DFT results

r2SCAN+rVV10 run on LiInPo₂ in I4̄2d finished: formation enthalpy = -0.53 eV per atom
DFT-r2SCAN run on SrPdAs in P63/mmc finished: r2SCAN plasma frequency = 4.65 eV, line resistivity at 8 nm linewidth and 300 K (square cross-section, r2SCAN) = 30.5 uOhm cm, Ziman resistivity ρe-ph at T = 77 K (r²SCAN) = 6.23 uOhm cm, temperature coefficient of resistivity (TCR) due to electron-phonon scattering at 300 K, calculated with r2SCAN = 0.35 % per K, Drude relaxation time at 300 K (r2SCAN) = 7.2 fs, maximum-to-minimum directional resistivity ratio from the r²SCAN functional = 24.06
DFT-r2SCAN run on ScZr2Ga2 in P4/mbm finished: Fermi velocity = 2.39 10⁵ m/s
an optimally tuned hybrid (PBE-based, with a spin-orbit correction) run on mercurous tungstate (Hg₂WO₄) in P2/c finished: calculated lowest direct band gap minus fundamental band gap from the optimally tuned hybrid = 0.51 eV